DFT results

According to HSE06, Sr2Sc3InO8 in Cm, #8 (ε_biax = +0.75% in the (100) plane) has a calculated direct gap E_g,dir of 4.803 eV, a strain-induced change in total energy of 1.234 meV per atom and an average in-plane stress (σ_xx + σ_yy)/2 (tensile > 0) of 2.047 GPa.
According to HSE06, L12 NbRh3 (ε_biax = -1.5% in the (110) plane) has a density of states N(E) averaged over approximately E_F ± 0.2 eV of 0.353 states/eV per atom, an average Fermi velocity of 7.057 10⁵ m/s, a strain-induced change in total energy of 12.68 meV per atom and an average in-plane stress (σ_xx + σ_yy)/2 (tensile > 0) of -9.597 GPa.
At the PBE0 level, SbAsN2O2 in P1, #1 shows an energy of mixing ΔE_mix (reference states: SbNO and AsNO, both in space group Cc) of -8.895 meV per atom.
At the MS2 level, Nb4N2SnS in P-6m2, #187 (cell parameters taken from Nb4B2SnS) shows a calculated energy gap of 0.0 eV.
At the HSE06 level, Al7P5Sb2 in R3m, #160 shows a calculated energy gap of 0.8 eV.
According to PBEsol, Ti4AuZnC2 in P-6m2, #187 has a mean atomic volume of 13 Å3/atom.
According to r2SCAN, Fr4Au4Se3S in Imm2 (at 4.5 GPa) has a mean atomic volume of 31 Å3/atom.
According to LDA, YScF6 in Fm-3m, #225 (cell parameters taken from YGaF6) has a calculated energy gap of 7.4 eV.